DFT results

formula, symmetry, system, theory, remark, surface energy [J/m²], measured
BaCaF2, R-3m, "(10-10) surface, 11.3 Å film", PBEsol, -, 0.51, -
BaSrCuGe, R3m, "(11-20) surface, 8.6 Å film", HSE06, doubtful: it includes the strain energy of another functional's geometry, 0.55, -
Br6 Sn1 Zr1, "R-3, no. 148", "(11-20)-oriented surface, 17.1 Å film", r2SCAN, -, 0.14, -
Cu1 Pt3 Y2, "P63/mmc, no. 194", "(10-10)-oriented surface, 4.7 Å film", r2SCAN+SOC, doubtful: it includes the strain energy of another functional's geometry, 1.59, -
Fe5 Ga1 V4, "P4/mmm, no. 123", "(1 1 0)-oriented surface, 8.0 Å film", r2SCAN, doubtful: it includes the strain energy of another functional's geometry, 2.36, -
Ag1 Co1 Zr4, "P4/mmm, no. 123", "(1 1 0)-oriented surface, 9.0 Å film", EAM (force field), -, 1.56, -
Cd4HgS4Se, R3m, "(11-20) surface, 6.2 Å film", r2SCAN, -, 0.42, -
Al1 As1 Ga1 N1, "Pmn21, no. 31", "(1 0 0)-oriented surface, 6.9 Å film", PBEsol, -, 0.77, -
Ga1 Rh1 Y1, "Pnma, no. 62", "(0 1 0)-oriented surface, 6.4 Å film", LDA, doubtful: it includes the strain energy of another functional's geometry, 1.67, -
Al1 Au1 Ni1 Zr1, "P-3m1, no. 164", "(10-10)-oriented surface, 3.7 Å film", HSE06, doubtful: it includes the strain energy of another functional's geometry, 2.12, -
As1 In2 N1, "Pmc21, no. 26", "(1 1 0)-oriented surface, 16.9 Å film", CHGNet 0.3.0 (machine-learned potential), -, 0.19, -
Au1 Ni1 Pd2, "P4/mmm, no. 123", "(1 1 0)-oriented surface, 3.9 Å film", r2SCAN, "doubtful: the run may have ended in a false, metastable or unconverged electronic or spin state", 1.65, -
As1 Ga1, "P42/mnm, no. 136", "(1 0 0)-oriented surface, 6.9 Å film", SCAN+rVV10, doubtful: it includes the strain energy of another functional's geometry, 0.55, "As1 Ga1 (F-43m): surface energy 0.76 J/m² (single crystal, (110) face, double cantilever beam)"
Y2Fe3Si, P63/mmc, "(10-10) surface, 8.8 Å film", HSE06, doubtful: it includes the strain energy of another functional's geometry, 1.00, -
PtAl4Ge, P4/mmm, "(101) surface, 13.8 Å film", MS1, doubtful: it includes the strain energy of another functional's geometry, 0.96, -
Al2 Mo1 O6, "P42/mnm, no. 136", "(0 0 1)-oriented surface, 12.9 Å film", r2SCAN-L, doubtful: it includes the strain energy of another functional's geometry, 1.50, -
AgZnPO4, I-4, "(100) surface, 12.8 Å film", LDA, doubtful: it includes the strain energy of another functional's geometry, 0.67, -
lapieite (CuNiSbS3), -, "(0 1 0)-oriented surface, 3.7 Å film", r2SCAN+SOC, doubtful: it includes the strain energy of another functional's geometry, 0.55, -
Nb1 O4 Ti1, "Pmma, no. 51", "(1 0 0)-oriented surface, 5.8 Å film", LDA, doubtful: it includes the strain energy of another functional's geometry, 0.41, -
Nb4O5, P42/nmc, "(001) surface, 4.8 Å film", PET-OMat-S (machine-learned potential), -, 1.67, -
Cu1 Ge1 N1 O1, "Pmc21, no. 26", "(0 1 0)-oriented surface, 6.7 Å film", SOGGA, doubtful: it includes the strain energy of another functional's geometry, 1.24, -
Sc4IrCoNi2, R-3m, "(11-20) surface, 11.1 Å film", HSE06, doubtful: it includes the strain energy of another functional's geometry, 1.60, -
MnPt3, P63/mmc, "(0001) surface, 4.5 Å film", PBEsol, -, 1.82, -
β-RbCrCl3, "C2/m, no. 12", "(1 1 0)-oriented surface, 12.0 Å film", LDA, not the ground state; doubtful: it includes the strain energy of another functional's geometry, 0.13, -
As1 Co1 Ni1, "F-43m, no. 216", "(1 1 0)-oriented surface, 5.7 Å film", WC, doubtful: it includes the strain energy of another functional's geometry, 1.70, -
ordered NaCl0.8Br0.2, "C2/m, no. 12", "(0 1 0)-oriented surface, 4.0 Å film", r2SCAN, -, 0.33, -
Ca1 P1 Zn1, "C2/m, no. 12", "(1 1 0)-oriented surface, 7.4 Å film", PBEsol+U, doubtful: it includes the strain energy of another functional's geometry, 1.11, -
ScPdAu4, C2/m, "(010) surface, 12.9 Å film", HSE06, doubtful: it includes the strain energy of another functional's geometry, 1.16, -
Ca1 Cu2 Ge1 Se4, "I-42m, no. 121", "(1 0 0)-oriented surface, 15.2 Å film", PET-MAD-S 1.6 (machine-learned potential), -, 0.65, -
Ag2 In1 S1 Se2, "Cc, no. 9", "(0 1 0)-oriented surface, 12.5 Å film", HSE06, doubtful: it includes the strain energy of another functional's geometry, 0.34, -
Au4 Pd2 Sr1, "I4/mmm, no. 139", "(1 0 0)-oriented surface, 7.0 Å film", PBEsol, -, 1.15, -
Ir8Co, I4/mmm, "(100) surface, 4.0 Å film", r2SCAN, -, 2.93, -